Computed values

Crystal	Symmetry	Theory	Result
Sc8Te	#189	r2SCAN	shear modulus G 43.4 GPa; Young's modulus 105 GPa; Poisson's ratio ν 0.21; D_calc 3.68 g/cm^3; bulk modulus 60.4 GPa; universal anisotropy index A^U 0.05
La2Ni2Ga	P4/mbm	r2SCAN	width of the photon-energy range with hyperbolic dispersion 0.00 eV; mean interband ε″ (800–2500 nm) 43
CsHS2O6F2	C2/c	r2SCAN	band gap pressure coefficient 146 meV/GPa; calculated derivative of the band gap with respect to ln V -1.77 eV; calculated logarithmic volume derivative of the minimum direct bandgap -1.75 eV; bulk modulus 12.1 GPa
CsBiN	#12	r2SCAN+rVV10	average volume of cesium atoms by Bader partitioning 38.9 Å^3; average volume of bismuth atoms by Bader partitioning 47.4 Å^3; average volume of nitrogen atoms by Bader partitioning 17.3 Å^3